First-principles data

formula & symmetry & system & theory & remark & result \\
\hline
trigonal Al3Ni2 & P-3m1, #164 & B_i, minimum-energy position, for B2H6 decomposing to dissolved B and free H2 & RPBE on rescaled r2SCAN geometries & not checked against measurements; the lowest interstitial has a host atom off its site, which may take a high barrier to reach; in the undisturbed crystal it would dissolve less, bind to vacancies more strongly and perhaps move faster & solution energy without ZPE correction 1.88 eV; E_sol incl. r2SCAN ZPE 1.50 eV \\
interstitial Sb in PSG, P/Si = 0.125 & - & net charge +2, Fermi energy at midgap, cell average over ground-state sites & HSE06 on r2SCAN geometries & not checked against measurements; the glass is a bond-switching model & E_sol vs. isolated Sb atom 1.06 eV \\